Calculated properties

According to HSE, a substitutional fluorine impurity (F_O) in amorphous In-Ga-Zn-O of composition In:Ga:Zn = 1:1:2 (substitution at O sites coordinated to 2 Ga and 1 Zn, mean of 3 sites) (remark: a learned potential made the glass; not checked against measurements) has a reaction energy ΔE for V_O (charge 0) + ½F2 → filled site (charge +1) with E_F at the conduction band minimum (negative if favourable) of -4.36 eV.
At the r²SCAN level, Sb replacing Si at the NiSi2(111)/TiN(111) coincidence interface (Si-terminated NiSi2, Ti-terminated TiN) (substitutional at the most loosely packed Si site, 0.88 nm² per solute, 7:12 supercell matching, rotation 10.9°, in-plane strain in TiN of -2.8% and -2.8%) (remark: not checked against measurements; an idealized interface, with no sites tried inside the TiN) shows an impurity segregation energy with respect to a substitutional lattice site in bulk NiSi2 (negative if bound) of -1.01 eV.